DFT results

1. Hf1 S8 Sn2 Ti1 (C2/m), +3.6% biaxial strain in the (001) plane, other dimensions held: HSE06 mean distance to the nearest neighbour 2.511 Å, shortest distance from Ti to its first shell of neighbours 2.454 Å, longest distance from Ti to its first shell of neighbours 2.520 Å
2. Ti5Al3C (P63/mcm), on the lattice of Zr5Al3C: r2SCAN mean distance to the nearest neighbour 2.570 Å, mean distance from the Ti site to its first shell of neighbours 2.692 Å
3. PtCu2Al4 (C2/m), on the lattice of CoCu2Al4: r2SCAN mean distance to the nearest neighbour 2.543 Å, mean distance from the Pt site to its 12 nearest neighbours 2.688 Å
4. C2 Hg1 N2 (I-42d), +4.5% shear strain between [110] and [001]: HSE06+D3 mean distance to the nearest neighbour 1.332 Å, shortest distance from N to its first shell of neighbours 1.155 Å, longest distance from N to its first shell of neighbours 1.156 Å
5. defect chalcopyrite CdAl2Se4 (I-4), +1.6% biaxial strain in the (001) plane, other dimensions held: r2SCAN mean distance to the nearest neighbour 2.446 Å, shortest distance from Al to its first shell of neighbours 2.405 Å, longest distance from Al to its first shell of neighbours 2.411 Å
6. Ni3AgSn3 (Cm), on the lattice of Ni3CuSn3: r2SCAN mean distance to the nearest neighbour 2.514 Å, mean distance from the Ag site to its 9 nearest neighbours 2.752 Å
7. Al4 Co1 Ni1 Ru2 (P4mm), on the lattice of Ru2PtNiAl4: r2SCAN mean distance to the nearest neighbour 2.554 Å, mean distance from the Co site to its 14 nearest neighbours 2.725 Å
8. Ga1 In1 Nb2 Pd4 (Pmmm), +2.25% shear strain between [001] and [100]: r2SCAN mean distance to the nearest neighbour 2.731 Å, shortest distance from Nb to its first shell of neighbours 2.804 Å, longest distance from Nb to its first shell of neighbours 2.926 Å
9. Co1 Cr1 Fe2 (I-4m2), on the lattice of CrFe2Rh: PBEsol (remark: doubtful) mean distance to the nearest neighbour 2.550 Å, mean distance from the Co site to its 12 nearest neighbours 2.562 Å
10. C2 Y3 (R-3m), +1.6% biaxial strain in the (11-20) plane, other dimensions held: r2SCAN mean distance to the nearest neighbour 2.441 Å, shortest distance from C to its first shell of neighbours 2.391 Å, longest distance from C to its first shell of neighbours 2.676 Å
11. Ge4 Ni6 Pt1 (P3m1), +3% shear strain between [11-20] and [0001]: r2SCAN mean distance to the nearest neighbour 2.367 Å, shortest distance from Ni to its first shell of neighbours 2.268 Å, longest distance from Ni to its first shell of neighbours 3.201 Å
12. C2 Si1 Sn1 Ti4 (P-6m2), +1% uniaxial strain along [11-20], other dimensions held: r2SCAN mean distance to the nearest neighbour 2.299 Å, shortest distance from Sn to its first shell of neighbours 2.955 Å, longest distance from Sn to its first shell of neighbours 3.142 Å